ordered InP0.5As0.5 [R3m], Si_P (site 1 of 4), 1/12 substitution by r²SCAN => substitution energy 1.81 eV
IrSF [R3m], Se substituting for S, 1 in 16 by r2SCAN+D3(BJ) => substitution energy 0.51 eV
Mg1 P3 Rh4 Y2 [C222], Lu_Y, 1/6 substitution by PET-OMAD-S (machine-learned potential) => substitution energy 0.37 eV
Cd2 Hg3 Te7 Zn2 [P1], Li_Hg (site 3 of 3), 1/6 substitution by HSE06 (remark: doubtful: it includes the strain energy of another functional's geometry) => substitution energy -0.45 eV
Rb3AuBr2 [I4/mmm], Cs substituting for Rb (next to 4 Au and 2 Br), 1 in 15 by r²SCAN => substitution energy -0.07 eV
As1 Te2 [C2/m], Br_Te (3-fold site), 1/24 substitution by HSE06 (remark: doubtful: the cells may differ in a second way, such as a distortion that only some of them made, so their differences needn't come from the stated change) => substitution energy -1.32 eV
C1 Mo2 Pt1 [P-3m1], N_C, 1/9 substitution by SevenNet-l3i5 (machine-learned potential) => substitution energy -0.39 eV
InSb2S4F, As substituting for Sb (5-fold site) in a sheet, 1 in 8 by HSE06 => substitution energy 0.22 eV
pyrite N<sub>2</sub>Pt, Pt-site Cl, 1 out of 8 by N12 => substitution energy 5.42 eV
A15 V3Pd [Pm-3n], As substituting for V, 1 in 24 by HSE06 (remark: doubtful: it includes the strain energy of another functional's geometry) => substitution energy -0.71 eV
wurtz-stannite Cu2CdSiSe4, Bi_Si, 1/4 substitution by LDA (remark: doubtful: it includes the strain energy of another functional's geometry) => substitution energy 1.74 eV
Be2Sn2P3As [C2], Ga substituting for Sn, 1 in 8 by r²SCAN => substitution energy -0.02 eV
Te4 Ti5 [I4/m], S_Te, 1/12 substitution by PBEsol => substitution energy -1.17 eV
Bi1 In2 Mg1 [P4/mmm], Tl_In, 1/16 substitution by r2SCAN+SOC (remark: doubtful) => substitution energy -0.02 eV
Ge3 O9 Ti1 Zr2 [P3], Ga_Ge (site 2 of 3), 1/9 substitution by r2SCAN+rVV10 => substitution energy 0.45 eV
Al4 Ni3 Pt1 [I4/mmm], Cd_Al, 1/16 substitution by PBEsol => substitution energy 1.56 eV